Calculated properties

Ag₂HgSiOTe₂Se (Cm)
functional: BEEF-vdW
remark: doubtful: it includes the strain energy of another functional's geometry
formation energy per atom: -0.4 eV per atom

Rb₃K₂AgSb₂ (R3̄m)
functional: PBEsol
formation energy per atom: -0.4 eV per atom

Sc₅SiSe₃S (Cm)
functional: HSE06
formation energy per atom: -1.7 eV per atom

Cs2Sb (Pnma)
functional: LDA
remark: doubtful: it includes the strain energy of another functional's geometry
formation energy per atom: -0.5 eV per atom

HfSTe (P2/m), two-dimensional crystal, 1-layer slab
functional: PET-MAD-S 1.6+D3(BJ) (machine-learned potential)
formation energy per atom: -1.3 eV per atom

BaCoGa₆ (P4/mmm)
functional: r2SCAN+rVV10
formation energy per atom: -0.3 eV per atom

Co₁₀InRh₃Ni₂ (Pm)
functional: PBEsol
formation energy per atom: 0.1 eV per atom

divanadium pentoxide (C2/m)
functional: mBEEF
remark: doubtful: it includes the strain energy of another functional's geometry
formation energy per atom: -2.5 eV per atom
measured: V2O5 (Pmmn): formation enthalpy = -373 kcal/mol (298 K)

RuRh₂Co₂Al₅ (P2/m)
functional: PET-OMat-S (machine-learned potential)
formation energy per atom: -0.8 eV per atom

Pt6Al7InSi (P1)
functional: MACE-MPA-0 (machine-learned potential)
formation energy per atom: -0.8 eV per atom

CsAcS₂ (R3̄m)
functional: PBEsol
formation energy per atom: -1.9 eV per atom

SrScSb (P4/nmm)
functional: r2SCAN+SOC
remark: doubtful: it includes the strain energy of another functional's geometry
formation energy per atom: -0.9 eV per atom

Rh2CoAl (Fm-3m)
functional: rMS-RPBEl
remark: doubtful: it includes the strain energy of another functional's geometry
formation energy per atom: -0.6 eV per atom

Sc₃Co₂Si₄ (C2/m)
functional: PBEsol
formation energy per atom: -0.9 eV per atom

ordered Cd₀.₅Mg₀.₃₇₅Zn₀.₁₂₅O (P1)
functional: WC
remark: doubtful: it includes the strain energy of another functional's geometry
formation energy per atom: -1.7 eV per atom

Nb2WMo6 (C2/m)
functional: PET-OMAD-S (machine-learned potential)
formation energy per atom: -0.1 eV per atom